Calculated properties

When GeHf3O8 (space group #47) is calculated with PBE, the orientationally averaged effective hole mass (harmonic average) is 2.126 m0.
When Mg3Zn2CdS3Se3 (space group #157) (uniaxially strained by +2.4% along [0001]) is calculated with PBEsol, the calculated E_gap is 1.63 eV.